DFT results

Y2CuAgSe4 (Pm), +1.2% biaxial strain in the (001) plane by PBEsol → atomic volume 24.0 Å3/atom
Ag₅Al₄Co (P4/mmm) by PET-OMat-S (machine-learned potential) → minimum optical phonon frequency ω_min at the Γ point (imaginary modes negative) 39.56 cm^-1
ordered P₄Se₀.₅S₂.₅ (C2/m) by mBEEF (remark: doubtful: it includes the strain energy of another functional's geometry) → ΔE_f 0.26 eV/atom
C2H2N2S (Pnma) by HSE06+D3(BJ) → theoretical minimum direct energy gap 3.212 eV
titanium orthosilicate (Pmmm), -3% (001) biaxial strain, out-of-plane dimension fixed by LDA → theoretical energy gap 1.19 eV
Ga2AsSb (Amm2) by PBEsol+D3(BJ) (remark: doubtful: it includes the strain energy of another functional's geometry) → total energy with respect to the I-42d-ordered phase 13.64 meV/atom
AgH₄C₂N₃Te₂ (P2₁/c) by HSE06+D3(BJ) → theoretical energy gap 3.22 eV
Ruddlesden-Popper distrontium titanate (I4/mmm) by PBEsol+U (remark: doubtful) → electron effective mass m* 0.67 m_e
AgAsNa₂S₄ (I-4) by PBEsol → ΔE_f -0.53 eV/atom
Sn2Ge3Se5 (Immm), -1.5% biaxial strain in the (001) plane by PET-MAD-S 1.6 (machine-learned potential) → energy difference ΔE with respect to the unstrained lattice 3.738 meV/atom, mean in-plane normal stress in the tension-positive convention -1.627 GPa
Br₆In₂RbY (R3) by HLE17 → theoretical minimum direct energy gap 3.787 eV
HfNO₂Sc (I2₁2₁2₁), -1% isotropic strain within the (001) plane by r2SCAN → atomic volume 12.0 Å3/atom
Al₃AsB₄N₆ (R3m), +1.6% (0001) biaxial strain, out-of-plane dimension fixed by r2SCAN → theoretical energy gap 0.00 eV
CaYLi2Sn2 (P-3m1) by r2SCAN → atomic volume 24.4 Å3/atom
rocksalt hafnium mononitride by r²SCAN+SOC → electronic DOS in a window of about ±0.2 eV centered on the Fermi energy 0.287 states/eV per atom, average Fermi velocity 11.11 10⁵ m/s
Pb₃SeTe₂ (I4/mmm), at a pressure of 3 GPa by PBEsol → atomic volume 30.1 Å3/atom
cubic BaNbO₃, at a pressure of 12 GPa by r2SCAN → lattice constant a 4.022 angstrom, theoretical density 7.101 g/cm3, average distance from each atom to its closest neighbor 2.178 angstrom, minimum first-shell distance around Ba 2.844 angstrom, maximum distance from Ba to its first-shell neighbors 2.844 angstrom, relative volume variation -5.567 %; vs expt.: BaNbO3 (perovskite, Pm-3m) at ambient pressure: a = 4.085 Å (first of two samples, powder diffraction)
Co₂Lu₄NiZn (R-3m), constrained to the Sc₄Co₂NiZn lattice by r2SCAN → electronic DOS in a window of about ±0.2 eV centered on the Fermi energy 0.617 states/eV per atom, G_H 60.73 GPa, VRH Young's modulus 161.6 GPa, C11 244.1 GPa, C12 121.4 GPa, C13 111.4 GPa
Mg5Hf3 (I4/mmm) by PBEsol → atomic volume 21.2 Å3/atom
tantalum(V) oxide (C2/m), +2.4% [001] uniaxial strain by HSE06 → electron effective mass m* 0.72 m_e
Au₄Mg₃ (Immm) by PBEsol → theoretical energy gap 0.00 eV
MnNa₂S₂ (Ibam) by HISS (remark: not the ground state) → electron effective mass m* 0.28 m_e
F₅In₂Pd (P4/mmm), +2% isotropic strain within the (001) plane by PET-OMat-S (machine-learned potential) → atomic volume 20.7 Å3/atom
YAuO3 (R-3c) by MACE-MPA-0 (machine-learned potential) → atomic volume 13.3 Å3/atom